Task: estimate the r2SCAN+rVV10//rev-vdW-DF2 result for loss of one I atom from adsorbed AlFI2 to the surface, forming AlFI* and I*, on Al-terminated NiAl(100) (remark: the same calculation in rev-vdW-DF2 missed its lab check; no saddle, as the path falls straight to the products; the top lies below the separated reactants or products).
Answer: top of the proposed energy profile, referenced to the adsorbed reactant -0.09 eV and highest energy on the proposed pathway, relative to the vapor-phase reactant -3.24 eV

Task: estimate the RPBE//rev-vdW-DF2 result for the reaction Si2H6* → 2 SiH3* on Si-terminated tetragonal WSi2(112) precovered with 8.0 Cl per nm² (1.24 nm² cell) (remark: the surface itself rearranges; the layer has a lower arrangement that the search missed; may include a further rebuilding of the surface; no saddle, and the path may rise further; the reactant is unbound in this method, so this means little).
Answer: top of the proposed energy profile, referenced to the adsorbed reactant 2.87 eV

Task: estimate the RPBE//rev-vdW-DF2 result for SiH2SiH* dissociation into SiH2* and SiH* on the Co/Si-terminated CoSi2(110) surface (remark: the barrier may be far too high, as the path may not begin at the reactant's lowest pose; no saddle, as the path falls straight to the products).
Answer: top of the proposed energy profile, referenced to the adsorbed reactant 0.72 eV

Q: What does optB88-vdW//rev-vdW-DF2 give for the reaction Al(CH3)2Cl* → Al(CH3)Cl* + CH3* on Al-terminated γ-TiAl(110) precovered with 3.7 CH3CH(CH3)O per nm² (1.37 nm² cell) (remark: the same calculation in rev-vdW-DF2 missed its lab check on clean surfaces' barriers; an adsorbed state may be short-lived; the layer rearranges into a higher form than its reference, and a lower one may exist; the search may have missed a lower arrangement of the layer; no saddle, as the path falls straight to the products)?
A: The top of the proposed energy profile, referenced to the adsorbed reactant is 0.29 eV.

Task: estimate the optB88-vdW//rev-vdW-DF2 result for BH3* dissociating to BH2* + H* on Ir(111) at 2.5 Me-amd/nm² (1.61 nm² cell, Me-amd: N,N'-dimethylacetamidinate) (remark: the same calculation in rev-vdW-DF2 missed its lab check on clean surfaces' barriers; no saddle was found on the path; further bonds break past the saddle; the top lies below the separated reactants or products).
Answer: top of the proposed energy profile, referenced to the adsorbed reactant 0.00 eV and energy of the highest point on the proposed reaction path with respect to the isolated adsorbed products -0.06 eV

Q: What does optB88-vdW//rev-vdW-DF2 give for the reaction Al(CH3CH(CH2)CH3)(EtCp)* → Al(CH3CH(CH2)CH3)* + (EtCp)* on Al-terminated Ni2Al3(10-11) (remark: the same calculation in rev-vdW-DF2 missed its lab check; an adsorbate's ring lies on the surface, and has nearly left its metal; no saddle, as the path falls straight to the products)?
A: The top of the proposed energy profile, referenced to the adsorbed reactant is 0.18 eV.

Task: estimate the rev-vdW-DF2 result for the decomposition of SiCl2F* into SiCl2* and F* over Si/Ti-terminated TiSi2(131) in the C54 phase (lattice constants ordered a < b < c) (remark: this method missed its lab check; no saddle, as the path falls straight to the products; further bonds break past the saddle).
Answer: top of the proposed energy profile, referenced to the adsorbed reactant 0.20 eV

Q: What does RPBE//rev-vdW-DF2 give for Al(CH3)3F* splitting into Al(CH3)2F* and CH3* on the (110) facet of D0₂₃-ZrAl3, Al-terminated (remark: no saddle was found on the path)?
A: The top of the proposed energy profile, referenced to the adsorbed reactant is 0.25 eV.

Q: What does r2SCAN+rVV10//rev-vdW-DF2 give for the reaction HfCp(NH)Cl2* → Hf(HCl)CpNCl* on Hf/N-terminated HfN(100) (remark: the same calculation in rev-vdW-DF2 missed its lab check; no saddle, and the path may rise further)?
A: The top of the proposed energy profile, referenced to the adsorbed reactant is 3.34 eV.